CoNi3 (R-3m), +1.6% biaxial strain in the (0001) plane / HSE06 / electronic DOS in a window of about ±0.2 eV centered on the Fermi energy: 0.406 states/eV per atom / degree of spin polarisation around E_F: -44.37 % / maximum spin magnetic moment on a single atom: 2.015 μ_B / ΔE vs. the undeformed cell: 17.17 meV/atom / average in-plane stress (σ_xx + σ_yy)/2 (tensile > 0): -3.397 GPa; vs experiment: unstrained CoNi3 (Fm-3m): ordered moment 1.9 μB (for Co, neutron diffraction)